Computed values

Q: What does r2SCAN give for Ca7La4Ge6 (C2/m)?
A: The bulk modulus is 45 GPa.